Q: What does r²SCAN+U give for Mn2V3O8 in Pca21?
A: The shear modulus is 47 GPa and the Young's modulus is 128 GPa.

Q: What does r²SCAN give for V2CoSe4 in C2/m?
A: The bulk modulus is 71 GPa.

Task: estimate the r²SCAN result for GaSiO3 in P1.
Answer: density 3.24 g/cm³, energy above competing phases 52 meV/atom and cohesive energy 5.67 eV/atom

Q: What does r²SCAN+rVV10 give for Zn2Si2AsP3 in C2 (remark: the crystal is unstable)?
A: The energy to give off solid Zn is 0.70 eV per Zn atom.

Task: estimate the Boltzmann equation in PBEsol result for Ni2TlS2 in I4/mmm (temperature: 300).
Answer: mean width of the phonons, as a share of their frequency, at 300 K by the Boltzmann equation in PBEsol 11.09 %

Task: estimate the r²SCAN+U result for karrooite (magnesium dititanate).
Answer: energy of formation -3.27 eV/atom
When it is measured, the formation enthalpy is -2509.3 kJ/mol (298 K, solution calorimetry).

Q: What does r²SCAN give for Al4ZnAs4Se in Pmn21?
A: The volume is 22.8 Å³/atom.

Task: estimate the r²SCAN result for SbO2(OH) in Fdd2.
Answer: computed band gap 2.16 eV